Simulation summary

r²SCAN+U predicts that trigonal La3Ga2CrO9 (#164) has an electron occupation of the 4p subshell per gallium atom of 0.7, a centre of gravity of the occupied Ga 4p states with respect to the top of the valence band of -5.01 eV, an electron occupation of the 3d subshell per chromium atom of 4.1, a centre of gravity of the occupied Cr 3d states with respect to the top of the valence band of -2.29 eV, an electron occupation of the 2p subshell per oxygen atom of 4.9 and a centre of gravity of the occupied O 2p states with respect to the top of the valence band of -3.22 eV.
r²SCAN+U+rVV10 shifted to the HSE06 gap gives trigonal KPbVBr6 (#163) a long-wavelength refractive index of 1.97, an ε_inf of 3.87, a refractive index at 589 nm of 2.14, a Δn (long-wavelength limit) of 0.103, a birefringence at a wavelength of 589 nm of 0.227 and a lowest photon energy with direct absorption coefficient α_dir ≥ 1 μm⁻¹ of 2.26 eV.
r2SCAN predicts that Zr6Sn2O (P4/mnc) has a C11 of 226 GPa, a C12 of 53.7 GPa, a C13 of 94.8 GPa, a C33 of 173 GPa, a C44 of 44.8 GPa and a C66 of 1.7 GPa.
r2SCAN predicts that monoclinic Co4CuGa11 (#10) has a shear modulus of elasticity of 65.1 GPa, a Young's modulus of 164 GPa, a Poisson's ratio ν of 0.26, a ρ of 7.32 g/cm^3, a B of 110 GPa and a universal anisotropy index A^U of 0.56.